| crystal | symmetry | system | functional | remark | minimum Br–B interatomic distance in charge state +3 [Å] | displacement of Br from the lattice site in charge state +3 [Å] | minimum Br–B interatomic distance in charge state +2 [Å] | displacement of Br from the lattice site in charge state +2 [Å] | minimum Br–B interatomic distance in charge state 0 [Å] | displacement of Br from the lattice site in charge state 0 [Å] |
|---|---|---|---|---|---|---|---|---|---|---|
| B4C | Cm | Br on C's site, on the 2a site with 4 B neighbours at a mean 1.56 Å | r²SCAN | this charge state isn't settled | 1.94 | 0.42 | 1.94 | 0.42 | 1.94 | 0.40 |